We ran DFT-LDA on tetragonal Hf$_{2}$Nb$_{2}$N$_{3}$ in I4/mmm and found that its electronic density of states near the Fermi level (within about 0.2 eV) is 0.441 states/eV per atom.

When orthorhombic Y$_{2}$RuNiZn in Imm2 ((001) in-plane biaxial strain of -2%) is calculated with r²SCAN+rVV10, the electronic density of states near the Fermi level (within about 0.2 eV) is 0.570 states/eV per atom, the E$_{strain}$ is 7.404 meV atom⁻¹ and the average in-plane normal stress (+ tensile, − compressive) is -3.353 GPa.

We ran HSE06 hybrid DFT on WRu4Al3 in Pmmm (remark: doubtful: the k-mesh, or the interpolation on it, may be too coarse) and found that its electronic density of states near the Fermi level (within about 0.2 eV) is 0.281 states/eV per atom.

When MgCu3B in Pm-3m (on the lattice of MgNi3B) is calculated with LAK, the electronic density of states near the Fermi level (within about 0.2 eV) is 0.300 states/eV per atom.

When cubic Cd$_{6}$Si$_{2}$N in Fm-3m is calculated with BLYP, the electronic density of states near the Fermi level (within about 0.2 eV) is 0.370 states/eV per atom.

We ran SCAN on tetragonal TaGe in I4$_{1}$md and found that its electronic density of states near the Fermi level (within about 0.2 eV) is 0.808 states/eV per atom and its Fermi-surface average of v$_{F}$ is 2.422 10⁵ m/s.

When trigonal Pd$_{2}$In$_{3}$ in P-3m1 is calculated with revTPSS, the electronic density of states near the Fermi level (within about 0.2 eV) is 0.300 states/eV per atom.

We ran r2SCAN meta-GGA on orthorhombic WAl$_{2}$ in Cmcm (under 3 GPa pressure) and found that its electronic density of states near the Fermi level (within about 0.2 eV) is 0.240 states/eV per atom.

We ran AM05 on Fe2CoGe in F-43m and found that its electronic density of states near the Fermi level (within about 0.2 eV) is 0.511 states/eV per atom, its Fermi-surface average of v$_{F}$ is 3.572 10⁵ m/s, its electron spin polarization in an energy window around E$_{F}$ is 23.09 % and its max. atomic spin moment m$_{s}$ is 2.615 Bohr magnetons.

We ran HSE06 hybrid DFT on orthorhombic Mo$_{3}$WN$_{2}$ in Pmm2 (uniaxial strain ε = +1% along [001]) and found that its electronic density of states near the Fermi level (within about 0.2 eV) is 0.283 states/eV per atom, its E$_{strain}$ is 1.855 meV atom⁻¹ and its uniaxial tensile stress (negative in compression) is 4.748 GPa.

When Ag in Fm-3m (+1.6% uniaxial strain along [111]) is calculated with r2SCAN meta-GGA, the electronic density of states near the Fermi level (within about 0.2 eV) is 0.258 states/eV per atom, the Fermi-surface average of v$_{F}$ is 14.69 10⁵ m/s, the orientationally averaged unscreened plasma frequency is 9.300 eV, the ħω_p,ab is 9.327 eV, the ħω_p,c is 9.248 eV and the (ρλ)_avg over directions is 8.550 10⁻¹⁶ Ω m². In the lab, unstrained Ag (Fm-3m) shows a plasma energy of 9.01 eV, a plasma energy of 9.2 eV (optical constants) and a plasma energy of 9.1 eV (300 K, infrared Drude fit).

We ran r²SCAN-L on rhombohedral Ag$_{2}$AuZn$_{3}$ in R-3m and found that its electronic density of states near the Fermi level (within about 0.2 eV) is 0.292 states/eV per atom.

We ran MS1 on orthorhombic Sr$_{2}$MnO$_{3}$ in Immm (uniaxial strain ε = +0.5% along [010]) and found that its electronic density of states near the Fermi level (within about 0.2 eV) is 0.129 states/eV per atom, its electron spin polarization in an energy window around E$_{F}$ is 11.06 % and its max. atomic spin moment m$_{s}$ is 3.181 Bohr magnetons.

We ran MS2 on alpha-ThSi2-type LaGe$_{2}$ (uniaxial strain ε = +1% along [001]) (remark: doubtful) and found that its electronic density of states near the Fermi level (within about 0.2 eV) is 0.357 states/eV per atom.

When YZn4Ag in F-43m (on the lattice of YPd4Ag) is calculated with DFT (PBEsol), the electronic density of states near the Fermi level (within about 0.2 eV) is 0.527 states/eV per atom, the orientationally averaged unscreened plasma frequency is 5.261 eV and the (ρλ)_avg over directions is 11.10 10⁻¹⁶ Ω m².

When orthorhombic Ni$_{2}$TaAl$_{3}$ in Cmmm is calculated with DFT-LDA, the electronic density of states near the Fermi level (within about 0.2 eV) is 0.549 states/eV per atom.

We ran HSE06 hybrid DFT on layered LiMoO$_{2}$ in R-3m (under 6 GPa pressure) and found that its electronic density of states near the Fermi level (within about 0.2 eV) is 0.178 states/eV per atom and its Fermi-surface average of v$_{F}$ is 8.509 10⁵ m/s.

When FePtCoNi5 in P4/mmm is calculated with r2SCAN meta-GGA, the electronic density of states near the Fermi level (within about 0.2 eV) is 0.887 states/eV per atom, the electron spin polarization in an energy window around E$_{F}$ is -67.40 % and the max. atomic spin moment m$_{s}$ is 3.159 Bohr magnetons.

We ran DFT-LDA on trigonal TiPt$_{2}$Se$_{6}$ in P-3m1 (under 8 GPa pressure) and found that its electronic density of states near the Fermi level (within about 0.2 eV) is 0.293 states/eV per atom.

When trigonal Au$_{2}$SnSTe$_{2}$ in P3m1 is calculated with SG4, the electronic density of states near the Fermi level (within about 0.2 eV) is 0.505 states/eV per atom.

We ran OFR2 on monoclinic SrZn$_{2}$Ge$_{2}$ in C2/m and found that its electronic density of states near the Fermi level (within about 0.2 eV) is 0.129 states/eV per atom.

When Au2CdZn in P4/mmm is calculated with DFT-LDA, the electronic density of states near the Fermi level (within about 0.2 eV) is 0.226 states/eV per atom.

When tetragonal RhCo$_{3}$Zn$_{4}$ in P4/mmm (cell parameters taken from RhPt$_{3}$Zn$_{4}$) is calculated with DFT-LDA, the electronic density of states near the Fermi level (within about 0.2 eV) is 1.492 states/eV per atom, the electron spin polarization in an energy window around E$_{F}$ is -81.40 % and the max. atomic spin moment m$_{s}$ is 1.062 Bohr magnetons.

We ran rVV10 on trigonal Pt$_{3}$Se$_{4}$Te$_{2}$ in P3m1 (uniaxial strain ε = +1.6% along [11-20]) and found that its electronic density of states near the Fermi level (within about 0.2 eV) is 0.355 states/eV per atom, its E$_{strain}$ is 1.936 meV atom⁻¹ and its uniaxial tensile stress (negative in compression) is 1.667 GPa.

We ran r2SCAN meta-GGA on tetragonal Y$_{2}$ZrN$_{3}$ in I4/mmm and found that its electronic density of states near the Fermi level (within about 0.2 eV) is 0.181 states/eV per atom, its modulus of rigidity (Hill average) is 144.3 GPa, its Young's modulus E in the Hill approximation is 346.7 GPa, its elastic tensor component C$_{11}$ is 378.6 GPa, its elastic tensor component C$_{12}$ is 112.0 GPa and its elastic tensor component C$_{13}$ is 89.59 GPa.

When VRh in Cmmm is calculated with TM, the electronic density of states near the Fermi level (within about 0.2 eV) is 0.758 states/eV per atom and the Fermi-surface average of v$_{F}$ is 2.720 10⁵ m/s.

We ran DFT-LDA on trigonal TiZrSe$_{3}$Te in P3m1 and found that its electronic density of states near the Fermi level (within about 0.2 eV) is 0.397 states/eV per atom.

We ran DFT (PBEsol) on tetragonal Zr$_{2}$AlIn in I4/mmm and found that its electronic density of states near the Fermi level (within about 0.2 eV) is 0.697 states/eV per atom, its Fermi-surface average of v$_{F}$ is 4.303 10⁵ m/s, its modulus of rigidity (Hill average) is 52.47 GPa, its Young's modulus E in the Hill approximation is 135.5 GPa, its elastic tensor component C$_{11}$ is 145.1 GPa and its elastic tensor component C$_{12}$ is 91.39 GPa.

We ran SCAN on PtAl4Si in R-3m and found that its electronic density of states near the Fermi level (within about 0.2 eV) is 0.290 states/eV per atom.

When L21 ZrAu$_{2}$In is calculated with DFT (PBEsol), the electronic density of states near the Fermi level (within about 0.2 eV) is 0.345 states/eV per atom, the orientationally averaged unscreened plasma frequency is 5.222 eV and the (ρλ)_avg over directions is 14.32 10⁻¹⁶ Ω m².

When orthorhombic Hf$_{3}$B$_{4}$ in Immm is calculated with r²SCAN-L, the electronic density of states near the Fermi level (within about 0.2 eV) is 0.311 states/eV per atom.

We ran mBEEF on tetragonal Zr$_{2}$NiSi$_{2}$ in P4/mbm and found that its electronic density of states near the Fermi level (within about 0.2 eV) is 0.435 states/eV per atom.